Crystal, Case, Theory, Zero-point energy [eV]
gaseous As(SiH3)3⁻, "doublet, anion of: tris(silyl)arsine", ωB97X-D3(BJ), 2.001
gaseous Se(OH)(OiPr), name: hydroxo(isopropoxo)selenium, ωB97X-D3(BJ), 3.083
gaseous SiCpH2, name: (cyclopentadienyl)dihydridosilicon, ωB97X-D3(BJ), 2.717
gaseous Mo(OAc)2⁺, "quartet, cation of: bis(acetato)molybdenum", ωB97X-D3(BJ), 2.811